| compound | symmetry | case | method | remark | result |
|---|---|---|---|---|---|
| sulvanite-type copper tantalum telluride | - | temperature: 600, bands: hse06, carriers: holes, doping: 19 | AMSET without the carriers' screening of phonons (r2SCAN's bands fitted to HSE06's, with spin-orbit coupling) | - | AMSET hole drift mobility at T = 600 K 188 cm² V⁻¹ s⁻¹; second-best-axis μ$_{p}$ at 600 K computed with AMSET 188 cm² V⁻¹ s⁻¹; ratio of POP to total scattering rate for holes in the pristine crystal at T = 600 K 86 %; intrinsic hole–polar-phonon scattering rate at 600 K 15.1 per ps; hole drift mobility μ computed using AMSET at a carrier density of 10¹⁹ cm⁻³ and 600 K 94 cm² V⁻¹ s⁻¹; electrical conductivity σ computed with AMSET for 10¹⁹ cm⁻³ hole doping at 600 K 151 S/cm |
| Ni$_{2}$SiO$_{6}$ | No. 162 | - | r2SCAN+U+rVV10 | - | enthalpy of formation -1.28 eV atom⁻¹ |
| Rb$_{5}$Ge$_{2}$H$_{4}$ (01-3) surface | No. 2 | - | r²SCAN | perhaps lowered by a distortion | E$_{surf}$ 0.12 J/m² |
| MgBiYGeO$_{6}$ | No. 4 | - | HSE06 | - | enthalpy of formation -2.29 eV atom⁻¹ |
| FeScSi$_{3}$ | No. 107 | spin-orbit: if heavy | isotropic Eliashberg theory in r2SCAN | - | superconducting critical temperature T$_{c}$ from the isotropic Eliashberg equations 1.6 K |
| cubic langbeinite-type K$_{2}$Cd$_{2}$S$_{3}$O$_{12}$ (100) surface | - | - | r²SCAN | - | E$_{vac}$ − E$_{VBM}$ 6.84 eV |
| AlCa$_{2}$LiC$_{2}$ | No. 72 | - | r²SCAN | - | enthalpy of formation -0.01 eV atom⁻¹ |
| TcCuO$_{4}$ | No. 152 | - | r2SCAN+U | - | net magnetization 0.00 μB per atom |